monoclinic yttrium cobalt germanide (Y2CoGe2) [C2/m] | r²SCAN | formation enthalpy -0.77 eV/atom
triclinic protactinium uranium titanium oxide (PaUTiO6) [P-1] | r²SCAN | formation enthalpy -3.62 eV/atom
HoAuPb [F-43m] | vdW-DF3-opt2 | formation enthalpy -0.69 eV/atom
orthorhombic cesium yttrium scandium oxide (Cs2YScO4) [Cmc2_1] | PBE | formation enthalpy -2.59 eV/atom